We ran DFT (r2SCAN) on an interstitial Mg atom in rutile germanium dioxide and found that its Bader charge of the Mg atom (defect charge +2) is 1.73 e.

We ran DFT (r2SCAN) on a Mg atom occupying a Ba lattice site in tetragonal perovskite barium titanate (remark: the perfect host is probably unstable at 0 K) and found that its Bader charge of the Mg atom (defect charge +2) is 1.78 e and its Bader charge of the Mg atom (defect charge 0) is 1.77 e.

When an interstitial Mg atom in tellurium-I is calculated with r²SCAN+rVV10, the Bader charge of the Mg atom (defect charge +2) is 1.63 e and the Bader charge of the Mg atom (defect charge 0) is 1.62 e.

When a top Mg atom (originally bonded to 5 O) carrying 2 OCH3 (the surface has 2 H on its O atoms) on bare MgO(100) surface (1.41 nm² supercell) is calculated with r²SCAN+rVV10 (remark: a state may be metastable), the Bader charge of the Mg atom is 1.74 e, the total Bader charge of the ligands is -1.71 e, the outward displacement of the Mg atom is 1.12 Å, the length of the Mg atom's shortest bond to the surface is 1.98 Å and the number of the Mg atom's remaining bonds to the surface is 2.

When an interstitial Mg atom in rhombohedral aluminum fluoride is calculated with DFT (r2SCAN) (remark: the guest may have taken a host atom's site), the Bader charge of the Mg atom (defect charge 0) is 1.80 e.

When a Mg atom occupying a Nb lattice site in ζ-niobium pentoxide is calculated with DFT (r2SCAN), the Bader charge of the Mg atom (defect charge -1) is 1.77 e and the Bader charge of the Mg atom (defect charge -3) is 1.77 e.

When an interstitial Mg atom in calcium fluoride (Fm-3m) is calculated with DFT (r2SCAN), the Bader charge of the Mg atom (defect charge +2) is 1.79 e.

When a Mg atom occupying an As lattice site in arsenic triselenide (C2/m) (4i site, CN = 6 (Se), mean d = 2.68 Å) is calculated with r²SCAN+rVV10, the Bader charge of the Mg atom (defect charge -1) is 1.67 e.

When a Mg atom occupying a Hf lattice site in hafnium oxide (P42/nmc) is calculated with DFT (r2SCAN), the Bader charge of the Mg atom (defect charge +2) is 1.78 e, the Bader charge of the Mg atom (defect charge 0) is 1.77 e and the Bader charge of the Mg atom (defect charge -2) is 1.77 e.

We ran DFT (r2SCAN) on an interstitial Mg atom in hafnon (hafnium silicate) (remark: this charge state isn't settled) and found that its Bader charge of the Mg atom (defect charge -2) is 1.75 e.

When an interstitial Mg atom in Al7BN8 (Cm) (alloy with ordered site occupancies) is calculated with DFT (r2SCAN) (remark: the guest may have taken a host atom's site; this charge state isn't settled; may be far off, from a poor partition), the Bader charge of the Mg atom (defect charge -1) is 1.70 e and the Bader charge of the Mg atom (defect charge -2) is 1.70 e.

We ran DFT (r2SCAN) on an interstitial Mg atom in rhombohedral lithium niobate (R3c) (remark: the guest may have taken a host atom's site) and found that its Bader charge of the Mg atom (defect charge +2) is 1.76 e.